Computed values

Crystal; Symmetry; System; Functional; Remark; Result
zinc blende Si₀.₅Ge₀.₅; -; Ge vacancy complexed with the F interstitial, ordered phase of the alloy, minimum-energy defect configuration at each q; HSE06; "it may have changed its form; a charge isn't stable at this strain; not checked against measurements"; "formation energy relative to the unstrained crystal at -2% biaxial strain in the (001) plane, most stable orientation, defect charge -2, Fermi energy at the valence band edge -391 meV; formation energy relative to the unstrained crystal at +2% biaxial strain in the (001) plane, most stable orientation, defect charge -2, Fermi energy at the valence band edge -388 meV"
diamond cubic silicon; Fd-3m; Al on a lattice site complexed with the O interstitial, ground-state structure at each charge state q; HSE06; it may have changed its form; "formation energy relative to the unstrained crystal at -2% biaxial strain in the (001) plane, most stable orientation, defect charge -1, Fermi energy at the valence band edge 135 meV; formation energy relative to the unstrained crystal at +2% biaxial strain in the (001) plane, most stable orientation, defect charge -1, Fermi energy at the valence band edge -437 meV; formation energy at +1% strain under [110] uniaxial stress relative to the unstrained crystal, charge state -1, energetically most favourable orientation, Fermi level at the valence band maximum -146 meV"